Ba5P2O2 (Fmmm, no. 69) by r2SCAN+rVV10 → distance to the next valence band 0.05 eV
K2Mg3H8 (C2/m, no. 12) by DFT-r2SCAN → distance to the next valence band 0.22 eV